First-principles data

At the DFT-LDA level, ordered Mg0.5Cd0.25Zn0.25Te (space group P3m1, #156) (P3m1 ordering, 40% unlike pairs) shows a mean atomic volume of 32 Å3/atom.

According to PET-OMat-S (machine-learned potential), Cd3Pb3S2Se4 (space group P4mm, #99) ((110)-plane biaxial strain: +1.6%) has a mean atomic volume of 27 Å3/atom.

At the SevenNet-l3i5 (machine-learned potential) level, Ti2ScKO6 (space group Amm2, #38) shows a mean atomic volume of 12 Å3/atom.

At the PET-OMat-S (machine-learned potential) level, NbHf2GaO8 (space group I-4, #82) shows a mean atomic volume of 11 Å3/atom.

At the PET-OMat-S (machine-learned potential) level, TaNbCo6 (space group P-6m2) (-1.5% uniaxial strain along [11-20]) shows a mean atomic volume of 12 Å3/atom.

According to MACE-MPA-0 (machine-learned potential), magnesium orthostannate (space group Pbam, #55) has a mean atomic volume of 12 Å3/atom.

At the DFT (PBEsol) level, ZnCd2SeTe2 (space group P3m1, #156) ((0001)-plane biaxial strain: -0.75%) shows a mean atomic volume of 30 Å3/atom.

At the DFT (PBEsol) level, VTi2Hf2N5 (space group I4mm, #107) shows a mean atomic volume of 10 Å3/atom.